{"formula": "TaCrC2(10-10) surface", "sg": "R-3m, No. 166", "case": "5.3 Å film", "xc": "PBEsol", "E_surf [J/m2]": 3.10}
{"formula": "CdI2-type nickel ditelluride(11-20) surface", "case": "9.6 Å film", "xc": "PET-OMat-S (machine-learned potential)", "E_surf [J/m2]": 0.56}
{"formula": "strontium cerium oxide(11-20) surface", "sg": "P3m1, No. 156", "case": "3.9 Å film", "xc": "MACE-MPA-0+D3(BJ) (machine-learned potential)", "E_surf [J/m2]": 0.97}
{"formula": "Ti4ZrN5(001) surface", "sg": "Immm, No. 71", "case": "22.8 Å film", "xc": "r2SCAN", "E_surf [J/m2]": 2.86}